DFT results

Calculations on TaNb2Co3Ge2Si [Amm2] with SevenNet-l3i5 (machine-learned potential) yield a shear modulus (Hill average) of 68.78 GPa, a Young's modulus (Hill average) of 185.6 GPa, a highest zone-centre vibration of the computed cell of 419.7 cm⁻¹ and an energy of mixing from Nb3Co3Ge2Si and Ta3Co3Ge2Si in the P-62m structure of -1.251 meV/atom.
Calculations on As substituting for Sn (next to 4 Sn) in Sn2Si [Imma] (1 in 20) with MS2 yield a density of states within about 0.4 eV of the Fermi level of 0.144 states/eV per atom.